DFT results

compound	space group	theory	remark	ΔEf [eV atom⁻¹]
Al₂NP	P4̄m2	vdW-DF3-opt2	-	-0.9
Cd₄Al	Immm	BEEF-vdW	-	0.1
Hf₂N₂S	Immm	PET-MAD-S 1.6 (machine-learned potential)	-	-2.0
Cu₇Al	P6̄m2	LDA	doubtful: it includes the strain energy of another functional's geometry	-0.1